First-principles data

We ran SevenNet-l3i5 (machine-learned potential) on a Te_Sn⁰ center in Tl2MnSnTe4 (space group I-42m, tetragonal) (32-atom host supercell, chemical potentials taken from the elemental phases) (remark: not the ground state) and found that its defect formation energy is 0.83 eV.

When a Bi_S center (site 1 of 5) in Pb5ZnS5Te (space group Cm, monoclinic) (substituted fraction x = 1/10) is calculated with HSE06 hybrid DFT, the computed widest gap near the Fermi level is 0.607 eV and the computed gap between filled and empty levels is 0.000 eV.

We ran GGA-PBEsol on LiBaBiI5Cl (space group P1, triclinic) and found that its bulk modulus is 13 GPa.

We ran HSE06 hybrid DFT on Co5CuGa4 (space group P4/mmm, tetragonal) and found that its computed band gap is 0.00 eV.

When a (010)-oriented Ti2WCu4Al surface (space group P2_1/m, monoclinic) (thickness t = 6.7 Å) is calculated with GGA-PBEsol, the density of states within about 0.2 eV of the Fermi level is 0.758 states/eV per atom.

We ran r2SCAN meta-GGA on an O_N center in Zr4AlN2 (space group Cmcm, orthorhombic) (substituted fraction x = 1/8) and found that its lattice constant a is 3.380 Å, its lattice constant b is 11.25 Å, its lattice constant c is 11.65 Å, its mean distance from the doped site to its 6 nearest neighbours is 2.338 Å and its change in volume per atom is -0.086 %.

When a (100) surface slab of BaMgAu2Zn (thickness ~9 Å, Ag replacing the outermost Au atoms) is calculated with GGA-PBEsol, the work function is 3.37 eV.

When Ga2AlAsTe2S (space group Cm, monoclinic) is calculated with MACE-MPA-0 (machine-learned potential), the bulk modulus is 33 GPa.

We ran GGA-PBEsol on In5As4Sb (space group I-4, tetragonal) and found that its computed band gap is 0.00 eV.

When a Cu_Ga center in Ba5Ga2Al3Sn (space group P-6m2, hexagonal) (substituted fraction x = 1/6) is calculated with HSE06 hybrid DFT, the substitution energy is 0.94 eV.

We ran MS1 on the (11-20) surface of Ta2CN (space group P-6m2) (4.5 Å film) and found that its work function is 4.08 eV.

When a (11-20)-oriented RbK5P2 surface (space group P3m1, trigonal) (thickness t = 14.1 Å) is calculated with r2SCAN meta-GGA, the surface energy is 0.27 J/m².